Calculated properties

## indium selenide (InSe$_{3}$) (P1)
r2SCAN meta-GGA results
r2SCAN-calculated ε$_{inf}$: 8.09

## tin selenide (Sn$_{5}$Se$_{7}$) (C2/m)
r2SCAN+rVV10 results
calculated density: 5.93 g cm⁻³
formation energy with respect to competing phases: 28 meV/atom
cohesive energy E$_{c}$: 3.45 eV atom⁻¹
density of states at the Fermi energy: 0.19 per eV per atom

## LiSbF$_{6}$ (Fm-3m), (100) slab
r2SCAN+rVV10 results
semilocal electron affinity χ = E$_{vac}$ − E$_{C}$: 4.82 eV
ionization energy (IE) calculated with a semilocal XC functional: 10.91 eV

## Ta$_{4}$GeB (P4/mcc)
r2SCAN+rVV10 results
elongation of the equilibrium crystal shape: 1
flatness of the crystal's equilibrium form: 1.031
surface area fraction of the dominant form on the equilibrium crystal shape: 27 %
average surface energy γ$_{avg}$ of the Wulff particle: 3.13 J/m^2
5 nm particle formation energy: -0.180 eV atom⁻¹
sphericity Ψ of the equilibrium particle shape: 0.97